First-principles data

formula, case, theory, remark, mean size of the quadrupole coupling C_Q of ⁶⁷Zn (over all) [MHz], mean size of the quadrupole coupling C_Q of ⁶⁷Zn (over the 20 bonded to 4 O) [MHz], mean size of the quadrupole coupling C_Q of ⁶⁷Zn (over the 4 bonded to 5 O) [MHz]
low-density a-InGaZnO4 model with ρ = 5.53 g·cm⁻³, "24 Zn atoms, melt-quench model no. 1, without defects", HSE06 on r²SCAN geometries, such values missed their lab check; a learned potential made the glass, 21.9, 22.3, 19.9